LuSbO4 (space group I41/a, #88)
functional: DFT-PBEsol
remark: without LO-TO splitting
top zone-centre optical mode: 711 1/cm